YMg₂Pt (No. 63); r²SCAN; net moment 0.00 μB per atom
BaMnCrO₆ (No. 14); r2SCAN+U (remark: the magnetic order is undecided); net moment 0.33 μB per atom